DFT results

Nb14VPt (space group P4/mmm), Ti substituting for Nb (site 1 of 5), 1 in 28 by HSE → energy of substitution 0.1 eV
In₄Ga₂As₅Sb (space group P1, no. 1), neutral vacancy on the As sublattice (V_As) (site 1 of 5), 24-atom cell by HSE → calculated energy gap between occupied and unoccupied states 0.000 eV
Ni₂AuCu₈(0 0 1) (space group C2/m, no. 12), 11.0 Å film by HSE (remark: doubtful: it includes the strain energy of another functional's geometry) → specific surface energy 1.9 J/m²
NiPd₅Fe₂ (space group I4/mmm, no. 139) by GGA-PBEsol → net spin moment 1.1 μB/atom
BaAu₃Bi₃ (space group P6₃/m, no. 176), neutral vacancy on the Au sublattice (V_Au), 28-atom cell, from the pure elements by GGA-PBEsol → ΔEf 0.7 eV
VSnS₄(0 0 1) (space group P2₁/c, no. 14), 6.2 Å film by vdW-DF-cx → ionization potential (IP) 4.9 eV
CaCu₃SiGe₃O₁₂ (space group R3̄, no. 148) by B3LYP → bulk modulus B0 227 GPa
Fe₂Co₃ (space group I4/mmm, no. 139), Cu dopant on a Co site (Cu_Co) (8-fold site), 1 in 15 by r²SCAN → energy of substitution 1.0 eV